Simulation summary

When a surface Al atom (bonded to 5 O, and to N of the adsorbate; 1.8 Å below the adsorbate-free surface's top heavy atom) beside intact adsorbed W(NtBu)2(NMe2)2 on amorphous Al2O3 bearing 7.2 OH groups per square nanometer (adsorbate coverage of 0.45 per nm²) is calculated with PBEsol ΔSCF on r2SCAN+rVV10 geometries (remark: its lab check passed, but had no case like this; one small patch, and a learned potential made the glass; the surface is metastable, as it has a lower form; at best metastable, as a reacted form is lower), the aluminum 2p3/2 core-electron binding energy shift (ΔCEBE) from the same level in the substrate is 0.20 eV.